With r2SCAN+rVV10//rev-vdW-DF2, we obtain for H2O adsorbed on Ru(10-15) precovered with 1.8 PhEt per nm² (1.69 nm² cell, PhEt: ethylbenzene) (remark: the same calculation in rev-vdW-DF2 missed its lab check on clean surfaces; the clean surface's cell may differ in width) a change in adsorption energy from the clean surface (positive if weaker) of 0.27 eV.
With RPBE//rev-vdW-DF2, we obtain for the HCO adsorbate on Ir(111) precovered with acetylacetonate (acac) at an areal density of 1.9 nm⁻² (1.61 nm² cell, acac: acetylacetonate) (remark: the same calculation in rev-vdW-DF2 missed its lab check on clean surfaces; the clean surface's cell may differ in width) a change in adsorption energy from the clean surface (positive if weaker) of 0.02 eV.
Calculations on SiHCl3 adsorbed on Si-terminated CoSi2(111) precovered with 2.7 Me-amd per nm² (1.49 nm² cell, Me-amd: N,N'-dimethylacetamidinate) with rev-vdW-DF2 (remark: this method missed its lab check on clean surfaces; the layer has a lower arrangement that the search missed; the clean surface's cell may differ in width) yield a change in adsorption energy from the clean surface (positive if weaker) of -0.03 eV.
Calculations on Al(CH3)3* on Al3Ta(110) (Al-terminated) with 5.7 I per nm² pre-adsorbed (1.4 nm² cell) with rev-vdW-DF2 (remark: this method missed its lab check on clean surfaces; the layer rearranges into a higher form than its reference, and a lower one may exist; it may split as it lands; an adsorbed state may be short-lived; it binds differently on the clean surface) yield a change in adsorption energy from the clean surface (positive if weaker) of 0.50 eV.
With optB88-vdW//rev-vdW-DF2, we obtain for the BH3 adsorbate on the Mo(110) slab with a pre-existing adlayer of 2.3 Cp rings/nm² (1.75 nm² cell) (remark: the same calculation in rev-vdW-DF2 missed its lab check on clean surfaces; the clean surface's cell may differ in width) a change in adsorption energy from the clean surface (positive if weaker) of -0.22 eV.
With RPBE//rev-vdW-DF2, we obtain for SiH3SiH2* on Mo3Si(110) (Si-terminated) with 17.7 F per nm² pre-adsorbed (1.35 nm² cell) (remark: the same calculation in rev-vdW-DF2 missed its lab check on clean surfaces; the surface itself rearranges; the layer rearranges into a higher form than its reference, and a lower one may exist; an adsorbed state may be short-lived; an adsorbate has partly split) a change in adsorption energy from the clean surface (positive if weaker) of 2.79 eV.
Calculations on SiH2Cl adsorbed on Ni/Si-terminated NiSi(111) precovered with 1.9 dmap per nm² (1.54 nm² cell, dmap: 1-dimethylamino-2-propoxide) with optB88-vdW//rev-vdW-DF2 (remark: the same calculation in rev-vdW-DF2 missed its lab check on clean surfaces; the layer has a lower arrangement that the search missed; the clean surface's cell may differ in width) yield a change in adsorption energy from the clean surface (positive if weaker) of 0.02 eV.
With rev-vdW-DF2, we obtain for Al(N(CH3)2)3 adsorbed on Al/Sc-terminated Al3Sc(111) precovered with 7.9 Br per nm² (2.03 nm² cell) (remark: this method missed its lab check on clean surfaces; it binds differently on the clean surface) a change in adsorption energy from the clean surface (positive if weaker) of 1.31 eV.
Calculations on SiH2I adsorbed on Si-terminated tetragonal MoSi2(112) precovered with 1.8 C6H6 per nm² (1.65 nm² cell) with r2SCAN+rVV10//rev-vdW-DF2 (remark: the same calculation in rev-vdW-DF2 missed its lab check on clean surfaces; the clean surface's cell may differ in width) yield a change in adsorption energy from the clean surface (positive if weaker) of 0.08 eV.
With rev-vdW-DF2, we obtain for WCl6 adsorbed on Si-terminated tetragonal WSi2(112) precovered with 4.8 CH3 per nm² (1.24 nm² cell) (remark: this method missed its lab check on clean surfaces; includes a transfer of charge that depends on the cell, and is probably overstated; an adsorbed state may be short-lived; it binds differently on the clean surface) a change in adsorption energy from the clean surface (positive if weaker) of 1.32 eV.
With r2SCAN+rVV10//rev-vdW-DF2, we obtain for atomic H on Co–Si-terminated CoSi(100) in the presence of 10.2 preadsorbed H per nm² (1.56 nm² cell) (remark: the same calculation in rev-vdW-DF2 missed its lab check on clean surfaces; the slab's lower magnetic state isn't used; the clean surface's cell may differ in width) a change in adsorption energy from the clean surface (positive if weaker) of 0.21 eV.
Calculations on CH3CH2OH(ad) on a Rh(111) slab preloaded with 1.9 C5H4Et groups per nm² (1.57 nm² cell) with r2SCAN+rVV10//rev-vdW-DF2 (remark: the same calculation in rev-vdW-DF2 missed its lab check on clean surfaces; the slab's lower magnetic state isn't used; the clean surface's cell may differ in width; it binds differently on the clean surface) yield a change in adsorption energy from the clean surface (positive if weaker) of 0.32 eV.